Simulation summary

compound & symmetry & system & functional & remark & result \\
\hline
GaSr2VO6 & P4/mmm & on the lattice of ScSr2VO6 & LDA+U & - & N(E) within ~0.2 eV of E_F 0.071 states/eV per atom \\
alpha-SnO & P4/nmm & ε_biax = -2.25% in the (001) plane, all other strains zero & PBE+D3(BJ) & - & N(E) within ~0.2 eV of E_F 0.071 states/eV per atom; energy relative to the unstrained structure 10.25 meV/atom; average in-plane stress (tensile positive) -4.275 GPa \\
ThMg2 & Fd-3m & - & DFT-LDA & - & N(E) within ~0.2 eV of E_F 0.894 states/eV per atom \\
Sn & Fm-3m & - & DFT-LDA & - & N(E) within ~0.2 eV of E_F 0.508 states/eV per atom; mean Fermi speed 15.71 10⁵ m/s \\
PdNi3Si4 & Pm & ε_[010] = -2.4%, uniaxial & DFT (PBEsol) & - & N(E) within ~0.2 eV of E_F 0.302 states/eV per atom; energy relative to the unstrained structure 1.290 meV/atom; σ (uniaxial, tension positive) -0.766 GPa \\
FeI3 & P63/mcm & - & DFT-LDA & - & N(E) within ~0.2 eV of E_F 0.980 states/eV per atom; spin polarization near E_F -70.30 %; largest local magnetic moment (spin contribution) 1.103 μ_B \\
TiZr2N3 & P-3m1 & (0001)-plane biaxial strain: -1.5% & r2SCAN meta-GGA & - & N(E) within ~0.2 eV of E_F 0.327 states/eV per atom \\
Nb4AsP3 & C2 & (001)-plane biaxial strain: -3% & DFT-LDA & doubtful & N(E) within ~0.2 eV of E_F 0.095 states/eV per atom; energy relative to the unstrained structure 46.12 meV/atom \\
ZrSi4CGe4 & Cm & - & DFT (PBEsol) & doubtful & N(E) within ~0.2 eV of E_F 0.346 states/eV per atom \\
Ge2Ga2Te5 & R3m & ε_biax = +1.5% in the (0001) plane, all other strains zero & DFT-LDA & doubtful & N(E) within ~0.2 eV of E_F 0.274 states/eV per atom \\
SnRuSr2O6 & I4/m & - & DFT (PBE) & - & N(E) within ~0.2 eV of E_F 0.389 states/eV per atom; spin polarization near E_F -99.78 %; largest local magnetic moment (spin contribution) 1.077 μ_B \\
HfTi & Pmm2 & - & DFT (PBEsol) & - & N(E) within ~0.2 eV of E_F 0.898 states/eV per atom \\